First-principles data

- hcp aluminum [P6$_{3}$/mmc, no. 194], substitutional germanium dopant (GeAl), x_Ge = 3.12%: r2SCAN+D3(BJ)-ATM density of states within about 0.4 eV of the Fermi level 0.380 states/eV per atom
- Zr$_{3}$PdNi$_{3}$As$_{4}$ [Pm, no. 6]: DFT (LDA) density of states within about 0.4 eV of the Fermi level 0.396 states/eV per atom
- Mg$_{3}$Au$_{12}$In [P4/mmm, no. 123], lithium atom occupying a gold lattice site (LiAu) (site 4 of 5), substituted fraction x = 1/24: DFT-PBEsol density of states within about 0.4 eV of the Fermi level 0.323 states/eV per atom
- AuBiAs [P2$_{1}$3, no. 198], neutral antisite gold on the bismuth sublattice (AuBi), cell size N$_{atoms}$ = 24: DFT-PBEsol density of states within about 0.4 eV of the Fermi level 0.453 states/eV per atom
- Nb$_{7}$Ru$_{6}$B$_{8}$ [P6/m, no. 175]: optB88-vdW density of states within about 0.4 eV of the Fermi level 0.407 states/eV per atom
- Ti6CoS2 [P31m], neutral Ti vacancy (11-fold site), 27-atom cell: DFT (r2SCAN) density of states within about 0.4 eV of the Fermi level 0.777 states/eV per atom
- PdCuZn$_{2}$ [P4/mmm, no. 123], platinum atom occupying a palladium lattice site (PtPd), substituted fraction x = 1/8: DFT (r2SCAN) density of states within about 0.4 eV of the Fermi level 0.307 states/eV per atom
- CaF2-type platinum dialuminide, silver atom occupying a platinum lattice site (AgPt), substituted fraction x = 1/8: hybrid DFT (HSE06) density of states within about 0.4 eV of the Fermi level 0.335 states/eV per atom
- NiAl$_{8}$ [I4/mmm, no. 139], neutral aluminum vacancy (VAl) (next to 11 Al and 1 Ni), cell size N$_{atoms}$ = 27: HISS density of states within about 0.4 eV of the Fermi level 0.362 states/eV per atom
- CeCuAl [P-62m, no. 189]: hybrid DFT (HSE06) density of states within about 0.4 eV of the Fermi level 0.458 states/eV per atom, spin polarisation near the Fermi level 3.51 %, largest spin moment on one atom 0.995 μB
- Zr$_{3}$InC [Pm-3m, no. 221], niobium atom occupying a zirconium lattice site (NbZr), x_Nb = 4.17%: r2SCAN+SOC density of states within about 0.4 eV of the Fermi level 0.526 states/eV per atom
- Ti$_{5}$Te$_{4}$ [I4/m, no. 87]: SG4 density of states within about 0.4 eV of the Fermi level 0.808 states/eV per atom